{"compound": "hexagonal lanthanum sesquioxide", "system": "complex formed by the oxygen vacancy and fluorine on the oxygen site, charge -3, spin 1, on the O site with 6 La at a mean 2.73 Å and the O site with 4 La at a mean 2.39 Å, about C1 symmetry, nucleus: O with 4 La at 2.30 to 2.46 Å, 2.43 Å from the atom with the most spin", "method": "r2SCAN on HSE06 geometries", "remark": "the ground state is unsure; in a test radical the isotropic part was over 25% off the all-electron value", "isotropic ¹⁷O hyperfine coupling a [MHz]": -3.30, "axial ¹⁷O hyperfine coupling b (A∥ = a + 2b) [MHz]": 1.46}
{"compound": "hafnon (hafnium(IV) silicate)", "system": "complex formed by fluorine on the oxygen site and aluminum on the silicon site, charge +1, spin 1/2, about C1 symmetry, nucleus: O with 1 Si at 1.63 Å and 2 Hf at 2.13 to 2.27 Å, 2.77 Å from the atom with the most spin", "method": "HSE", "isotropic ¹⁷O hyperfine coupling a [MHz]": -3.92, "axial ¹⁷O hyperfine coupling b (A∥ = a + 2b) [MHz]": -4.84, "quadrupole coupling eQVzz/h of ¹⁷O [MHz]": -2.59, "field-gradient asymmetry η": 0.80, "net spin on the atom (in its Voronoi cell) [electrons]": 0.025, "net s spin on the atom (in its PAW sphere) [electrons]": 0.001}
{"compound": "hafnium zirconate", "space_group": "Pc", "system": "scandium on the hafnium site, polar orthorhombic phase, Hf and Zr in alternate (001) planes, charge +1, spin 1, about C1 symmetry, nucleus: O with 2 Zr at 2.03 to 2.26 Å and 1 Hf at 2.12 Å, 2.57 Å from the atom with the most spin", "method": "PBEsol on HSE06 geometries", "remark": "a lower, rearranged state exists", "isotropic ¹⁷O hyperfine coupling a [MHz]": -4.48, "axial ¹⁷O hyperfine coupling b (A∥ = a + 2b) [MHz]": -10.1, "quadrupole coupling eQVzz/h of ¹⁷O [MHz]": 1.90, "net spin on the atom (in its Voronoi cell) [electrons]": 0.133}
{"compound": "polar orthorhombic hafnium(IV) oxide", "space_group": "Pca21", "system": "complex formed by the oxygen vacancy and zirconium on the hafnium site, charge +1, spin 1/2, on the O site with 3 Hf at a mean 2.10 Å, about C1 symmetry, nucleus: O with 4 Hf at 2.09 to 2.34 Å, 4.46 Å from the atom with the most spin", "method": "HSE", "remark": "the electron may be partly the host's own", "isotropic ¹⁷O hyperfine coupling a [MHz]": -12.9, "axial ¹⁷O hyperfine coupling b (A∥ = a + 2b) [MHz]": -4.03, "net spin on the atom (in its Voronoi cell) [electrons]": 0.064, "net s spin on the atom (in its PAW sphere) [electrons]": 0.001, "net p spin on the atom (in its PAW sphere) [electrons]": 0.016}
{"compound": "β-gallium sesquioxide", "space_group": "C2/m", "system": "complex formed by zinc on the gallium site and hafnium on the gallium site, charge +1, spin 1/2, on the Ga site with 4 O at a mean 1.84 Å and the Ga site with 6 O at a mean 2.00 Å, about C1 symmetry, nucleus: O with 2 Ga at 1.90 to 2.02 Å and 1 Zn at 1.98 Å, with the most spin", "method": "r2SCAN on HSE06 geometries", "remark": "in a test radical the isotropic part was over 25% off the all-electron value", "isotropic ¹⁷O hyperfine coupling a [MHz]": -98.5, "axial ¹⁷O hyperfine coupling b (A∥ = a + 2b) [MHz]": -95.2}
{"compound": "m-zirconium(IV) oxide", "system": "complex formed by tantalum on the zirconium site and lanthanum on the zirconium site, charge -1, spin 1/2, about C1 symmetry, nucleus: O with 1 Ta at 2.04 Å and 2 Zr at 2.10 to 2.15 Å, 2.04 Å from the atom with the most spin", "method": "DD-PBE0 on HSE06 geometries", "isotropic ¹⁷O hyperfine coupling a [MHz]": 3.63, "axial ¹⁷O hyperfine coupling b (A∥ = a + 2b) [MHz]": -2.81, "quadrupole coupling eQVzz/h of ¹⁷O [MHz]": -1.73, "net spin on the atom (in its Voronoi cell) [electrons]": 0.031}
{"compound": "theta-aluminum(III) oxide", "space_group": "C2/m", "system": "complex formed by the oxygen vacancy and gallium on the aluminum site, charge +1, spin 1/2, on the Al site with 4 O at a mean 1.77 Å and the O site with 3 Al at a mean 1.83 Å, about Cs symmetry, nucleus: O with 4 Al at 1.85 to 2.00 Å, 4.05 Å from the atom with the most spin", "method": "HSE", "remark": "this charge is never the stable one", "isotropic ¹⁷O hyperfine coupling a [MHz]": -12.9, "axial ¹⁷O hyperfine coupling b (A∥ = a + 2b) [MHz]": -2.34, "net spin on the atom (in its Voronoi cell) [electrons]": 0.018, "net s spin on the atom (in its PAW sphere) [electrons]": 0.002, "net p spin on the atom (in its PAW sphere) [electrons]": 0.010}
{"compound": "rutile germanium(IV) oxide", "space_group": "P42/mnm", "system": "complex formed by the germanium vacancy and silicon on the germanium site, charge -2, spin 1, about C1 symmetry, nucleus: O with 2 Ge at 1.77 to 1.78 Å, 2.91 Å from the atom with the most spin", "method": "HSE", "isotropic ¹⁷O hyperfine coupling a [MHz]": -3.60, "axial ¹⁷O hyperfine coupling b (A∥ = a + 2b) [MHz]": -1.65, "net spin on the atom (in its Voronoi cell) [electrons]": 0.018, "net s spin on the atom (in its PAW sphere) [electrons]": 0.001, "net p spin on the atom (in its PAW sphere) [electrons]": 0.016}
{"compound": "alpha-quartz SiO2", "space_group": "P3221", "system": "Tc on Si's site, charge -1, spin 2, about C2 symmetry, nucleus: O with 2 Si at 1.60 to 1.62 Å, 3.54 Å from the atom with the most spin, mean of 2 alike", "method": "HSE", "isotropic ¹⁷O hyperfine coupling a [MHz]": -0.44, "axial ¹⁷O hyperfine coupling b (A∥ = a + 2b) [MHz]": -0.23, "quadrupole coupling eQVzz/h of ¹⁷O [MHz]": -5.71, "field-gradient asymmetry η": 0.06, "net spin on the atom (in its Voronoi cell) [electrons]": 0.003, "net p spin on the atom (in its PAW sphere) [electrons]": 0.001}
{"compound": "anatase titanium(IV) oxide", "system": "complex formed by fluorine on the oxygen site and aluminum on the titanium site, charge +1, spin 1/2, about C1 symmetry, nucleus: O with 1 Al at 1.94 Å and 2 Ti at 2.07 to 2.28 Å, with the most spin", "method": "PBEsol on HSE06 geometries", "remark": "a lower, rearranged state exists", "isotropic ¹⁷O hyperfine coupling a [MHz]": -26.8, "axial ¹⁷O hyperfine coupling b (A∥ = a + 2b) [MHz]": -99.5, "quadrupole coupling eQVzz/h of ¹⁷O [MHz]": -10.4, "net spin on the atom (in its Voronoi cell) [electrons]": 0.686}
{"compound": "bixbyite yttrium sesquioxide", "system": "complex formed by the yttrium vacancy and hafnium on the yttrium site, charge -1, spin 1/2, on the Y site with 6 O at a mean 2.28 Å and the Y site with 6 O at a mean 2.28 Å, about C1 symmetry, nucleus: O with 4 Y at 2.27 to 2.37 Å, 2.76 Å from the atom with the most spin", "method": "HSE", "remark": "this charge is never the stable one", "isotropic ¹⁷O hyperfine coupling a [MHz]": -6.18, "axial ¹⁷O hyperfine coupling b (A∥ = a + 2b) [MHz]": -7.52, "quadrupole coupling eQVzz/h of ¹⁷O [MHz]": -0.56, "field-gradient asymmetry η": 0.56, "net spin on the atom (in its Voronoi cell) [electrons]": 0.041, "net s spin on the atom (in its PAW sphere) [electrons]": 0.001}
{"compound": "indium gallium zinc oxide", "space_group": "P2/m", "system": "cobalt on the gallium site, Ga and Zn ordered in rows, charge -1, spin 3/2, about Cs symmetry, nucleus: O with 1 Ga at 1.85 Å, 2 Zn at 1.95 to 2.19 Å and 1 Co at 2.02 Å, 2.02 Å from the atom with the most spin, mean of 2 alike", "method": "r2SCAN on HSE06 geometries", "remark": "in a test radical the isotropic part was over 25% off the all-electron value", "isotropic ¹⁷O hyperfine coupling a [MHz]": -15.5, "axial ¹⁷O hyperfine coupling b (A∥ = a + 2b) [MHz]": -2.50}